Relaxed structures from a DFT study of the aqueous equilibrium [V(H2O)6]³⁺ + H3SiO4⁻ ⇌ [V(H3SiO4)(H2O)5]²⁺ + H2O; ligand, in any protonation state: silicate

They can include metastable forms and fragments. Learned potentials proposed many of the starting structures.

A dissolved species (13 H, 9 O, 1 Si and 1 V atoms, charge +2, triplet), relaxed in B3LYP-D4 in a continuum of water:
24
pbc="F F F"
V -0.344 0.837 0.137
O 0.475 -0.292 -1.096
Si 1.026 -1.805 -0.986
O 1.589 -2.453 -2.37
O 2.182 -1.749 0.19
O -0.278 -2.694 -0.52
O 0.951 2.395 -0.119
O 0.886 0.171 1.674
O -1.478 1.99 1.425
O -1.682 -0.654 0.655
O -1.509 1.683 -1.362
H -2.607 -0.526 0.386
H -2.45 1.845 -1.179
H 0.448 -0.152 2.479
H 1.682 2.532 0.508
H -1.508 1.809 2.38
H 2.435 -2.152 -2.735
H 2.681 -2.54 0.448
H -0.211 -3.642 -0.33
H -1.559 2.952 1.308
H 1.521 -0.534 1.396
H 0.623 3.271 -0.382
H -1.406 -1.545 0.326
H -1.468 1.252 -2.233

A dissolved species (15 H, 10 O, 1 Si and 1 V atoms, charge +2, triplet), relaxed in B3LYP-D4 in a continuum of water:
27
pbc="F F F"
V -0.529 -0.617 -0.073
O 0.068 1.152 -0.411
Si 1.227 2.133 0.099
O 2.711 1.403 0.023
O 0.947 2.354 1.711
O 1.183 3.509 -0.777
O -2.441 0.263 -0.343
O -0.451 -2.694 -0.752
O -0.375 -0.026 1.978
O -0.504 -0.632 -2.218
O -1.859 -1.875 1.115
O 1.511 -1.128 0.22
H 3.236 1.484 -0.788
H 1.63 2.735 2.285
H 1.83 4.211 -0.609
H -3.18 -0.326 -0.568
H -2.449 0.974 -1.006
H 0.125 -2.875 -1.513
H -0.226 -3.36 -0.08
H 0.108 0.822 2.124
H 0.018 -0.676 2.583
H -1.231 -1.084 -2.677
H -0.502 0.284 -2.545
H -2.385 -1.392 1.774
H -2.487 -2.427 0.62
H 1.882 -1.838 -0.329
H 2.143 -0.374 0.157

A dissolved species (13 H, 9 O, 1 Si and 1 V atoms, charge +2, triplet), relaxed in B3LYP-D4 in a continuum of water:
24
pbc="F F F"
V -0.265 0.863 0.159
O 0.528 -0.278 -1.08
Si 1.03 -1.809 -0.982
O 1.727 -2.414 -2.323
O 2.165 -1.826 0.209
O -0.327 -2.646 -0.553
O 1.071 2.389 -0.054
O 0.931 0.143 1.698
O -1.389 2.028 1.45
O -1.653 -0.591 0.646
O -1.386 1.76 -1.344
H -2.573 -0.428 0.377
H -2.319 1.968 -1.166
H 0.476 -0.17 2.498
H 1.797 2.505 0.583
H -1.435 2.993 1.344
H 1.184 -2.615 -3.101
H 2.625 -2.64 0.464
H -0.31 -3.604 -0.403
H -1.43 1.837 2.401
H 1.542 -0.582 1.421
H 0.775 3.273 -0.328
H -1.405 -1.484 0.299
H -1.361 1.33 -2.216

A dissolved species (13 H, 9 O, 1 Si and 1 V atoms, charge +2, triplet), relaxed in B3LYP-D4 in a continuum of water:
24
pbc="F F F"
V 0.691 -0.047 0.55
O -0.008 -0.548 -1.1
Si -1.468 -0.335 -1.762
O -1.658 1.302 -1.763
O -2.654 -0.941 -0.793
O -1.638 -1.033 -3.222
O 0.054 1.897 0.264
O 1.538 0.73 2.274
O 2.577 0.209 -0.286
O -1.119 -0.411 1.508
O 1.286 -1.916 1.112
H -2.499 1.71 -2.019
H -2.944 -1.86 -0.903
H -0.958 -0.907 -3.902
H -0.608 1.967 -0.468
H 0.738 2.568 0.096
H 0.986 1.049 3.007
H 2.338 0.336 2.661
H 3.099 0.984 -0.016
H 2.627 0.169 -1.256
H -1.478 0.313 2.051
H -1.85 -0.701 0.914
H 0.733 -2.448 1.709
H 2.215 -2.088 1.342

A dissolved species with 12 outer waters (37 H, 21 O, 1 Si and 1 V atoms, charge +2, triplet), relaxed in B3LYP-D4 in a continuum of water:
60
pbc="F F F"
V -0.366 -0.591 0.256
O -0.747 -1.099 -1.551
Si -2.088 -0.884 -2.436
O -2.509 0.705 -2.438
O -3.244 -1.771 -1.645
O -1.905 -1.415 -3.959
O -0.99 1.319 -0.174
O 0.017 0.084 2.128
O 1.58 -0.198 -0.227
O -2.327 -1.041 0.85
O 0.211 -2.447 0.83
H -3.294 0.996 -1.89
H -4.154 -1.784 -1.979
H -1.827 -0.758 -4.701
H -1.404 1.436 -1.054
H -0.435 2.113 0.058
H -0.427 0.906 2.468
H 0.946 0.04 2.486
H 2.061 0.617 0.083
H 1.887 -0.475 -1.117
H -2.818 -0.252 1.223
H -2.873 -1.394 0.109
H -0.417 -2.93 1.434
H 1.141 -2.549 1.176
O -1.807 -3.408 2.301
H -1.707 -3.325 3.263
H -2.244 -2.579 2.017
O 2.573 -0.159 2.867
H 2.768 -1.036 2.453
H 2.817 -0.238 3.801
O -1.216 2.379 2.759
H -1.162 2.777 3.642
H -0.647 2.925 2.167
O 2.773 -2.572 1.572
H 3.18 -2.649 0.666
H 3.069 -3.353 2.063
O 5.19 2.783 0.152
H 5.571 2.248 -0.564
H 5.869 2.777 0.846
O -4.49 1.467 -0.831
H -4.787 2.378 -0.978
H -4.142 1.451 0.09
O 2.753 1.85 0.976
H 2.867 1.284 1.771
H 3.651 2.162 0.706
O -3.49 1.167 1.757
H -4.152 1.094 2.461
H -2.743 1.69 2.136
O 0.478 3.294 0.81
H 1.375 2.879 0.897
H 0.605 4.154 0.383
O -1.723 0.326 -5.996
H -0.826 0.382 -6.361
H -1.924 1.23 -5.704
O 1.718 -1.613 -2.554
H 1.847 -1.276 -3.453
H 0.752 -1.525 -2.356
O 3.68 -2.822 -0.965
H 4.5 -2.343 -1.16
H 3.006 -2.427 -1.563
